Computed values

[DFT (r2SCAN)] MgZn6Te7 [R3m], point defect Ga_Zn (site 5 of 6), 1 in 18 (remark: doubtful): substitution energy = 1.35 eV
[r2SCAN+SOC] Nb4O5 [P42/nmc], point defect Mg_Nb, 1 in 16 (remark: doubtful: it includes the strain energy of another functional's geometry): substitution energy = 0.25 eV
[DFT (r2SCAN)] Sn2GeSi3N8 [R3m], point defect Sb_Sn (4-fold site), 1 in 4: substitution energy = 2.27 eV
[DFT (PBEsol)] BN [F-43m], point defect Hg_B, 1 in 27: substitution energy = 14.41 eV
[MACE-MPA-0 (machine-learned potential)] B11 TiAg [P4/nmm], Co substituting for Ag, 1 in 16: substitution energy = 0.51 eV
[hybrid DFT (HSE06)] CaAg5F8 [I-4], point defect C_F (2-fold site), 1 in 16: substitution energy = 5.32 eV
[PET-MAD-S 1.6 (machine-learned potential)] YScCS [P63mc], Si substituting for C, 1 in 8: substitution energy = 1.41 eV
[DFT (r2SCAN)] L12 ScIr3 [Pm-3m], point defect Nb_Sc, 1 in 8: substitution energy = -0.19 eV
[DFT (r2SCAN)] KNbO3 [Pm], point defect As_Nb, 1 in 8 (remark: doubtful: it includes the strain energy of another functional's geometry): substitution energy = 7.02 eV
[DFT (PBEsol)] Cr2Hf2WC5 [R-3m], vanadium replacing W, 1 in 4: substitution energy = -1.32 eV
[r2SCAN+D3(BJ)] Re3SnS4Te4 [R3m], point defect As_S (next to 3 Re), 1 in 16 (remark: doubtful: it includes the strain energy of another functional's geometry): substitution energy = 1.06 eV
[BEEF-vdW] AgBO2 [C2/m], zinc at the boron position, 1 in 8: substitution energy = 4.73 eV
[DFT (PBEsol)] MgCe2Si2 [P4/mbm], Zn substituting for Mg, 1 in 6: substitution energy = 0.27 eV
[PET-OMat-S (machine-learned potential)] Heusler MnCo2Si, point defect Ta_Mn, 1 in 8: substitution energy = 0.32 eV
[DFT (r2SCAN)] PbFCl-type CaHCl [P4/nmm], Br substituting for Cl, 1 in 16: substitution energy = 0.58 eV
[MS-B86bl] RbTlS [P3m1], Se substituting for S, 1 in 9 (remark: doubtful: it includes the strain energy of another functional's geometry): substitution energy = -0.15 eV